Computed values

## tantalum lead sulfide (TaPbS2) (space group P63/mmc), (11-20) slab, film thickness 8.2 Å
DFT-PBE results
work function: 3.92 eV